First-principles data

We ran PBEsol+D3(BJ) on InAl$_2$P$_3$ (indium aluminum phosphide) (space group Imm2) and found that its calculated minimum direct band gap is 1.562 eV.

We ran hybrid DFT (HSE06) on Ag$_2$SrSiSe$_4$ (space group I-42m) (lattice fixed to that of BaAg$_2$SiSe$_4$) and found that its calculated minimum direct band gap is 2.037 eV.

When LiCa2NTe (space group P4/mmm) is calculated with hybrid DFT (HSE06), the calculated minimum direct band gap is 1.345 eV.

We ran evGW@r2SCAN on Al$_3$GaBAs$_5$ (space group R3m) and found that its calculated minimum direct band gap is 1.249 eV.

We ran M05 on AlGa$_3$N$_3$P (space group R3m) and found that its calculated minimum direct band gap is 1.738 eV.

When half-Heusler PtTiGe (at a pressure of 10 GPa) is calculated with HSE12s, the calculated minimum direct band gap is 2.721 eV.

When Ca$_2$SrNAs (space group P4/mmm) (lattice fixed to that of SrCa$_2$NSb) is calculated with hybrid DFT (HSE06), the calculated minimum direct band gap is 0.999 eV.

We ran DFT (PBEsol) on CsSnH (cesium tin hydride) (space group Ama2) and found that its calculated minimum direct band gap is 0.740 eV.